1. free-standing (100) slab of monoclinic (P21/c) HfO2 with 6 cation layers, 2 HCl adsorbed on each surface per 27 Å² cell: HSE06 on r2SCAN+rVV10 geometries (remark: this method missed its lab check; sensitive to the arrangement of H; the k-mesh can miss a band edge) IE from the bulk valence band edge (two-face mean) 9.38 eV
2. a free-standing (100) film of 5 cation layers cut from non-polar orthorhombic (Pbcn) ZrO2, indexed on a 5.0 × 5.6 × 5.2 Å cell, bare: r2SCAN+rVV10 (remark: the same calculation in HSE06 missed its lab check; the Pbcn crystal isn't quite a minimum; it may have no barrier to the lower form; only metastable; the k-mesh can miss a band edge) IE from the bulk valence band edge (two-face mean) 7.89 eV
3. a free-standing (110) film of 4 cation layers cut from tetragonal (P42/nmc) Hf0.5Zr0.5O2, indexed on a 3.6 × 3.6 × 5.2 Å cell, Hf and Zr in alternate planes, in-plane lattice relaxed, with areas as cut, bare, held to its symmetry: one-shot HSE06 on r2SCAN+rVV10 orbitals and geometries (remark: not checked against measurements; keeps its phase only while its symmetry is held; the k-mesh can miss a band edge) ionization energy averaged over both surfaces 8.37 eV, mean electron affinity of the two faces 3.68 eV, calculated band gap (counting any surface states) 4.69 eV
4. a free-standing (001) film of 6 cation layers cut from anatase (I41/amd) TiO2, 2×2 cell, with 3 NH3 taken up on each face per 57 Å² cell: one-shot HSE06 on r2SCAN+rVV10 orbitals and geometries (remark: not checked against measurements; sensitive to the arrangement of H; the k-mesh can miss a band edge) E_vac − E_VBM at the surface with the higher E_vac 5.92 eV, ionisation potential referenced to the lower of the two faces' vacuum levels 5.35 eV